cubic Ba2BiTaO6 in Fm-3m, +0.75% uniaxial strain along [001]; DFT (PBE); volume per atom: 16.4 A^3/atom
AuClPSb in P3m1, trigonal; SCAN; DOS within ~0.2 eV of EF: 0.343 states/eV per atom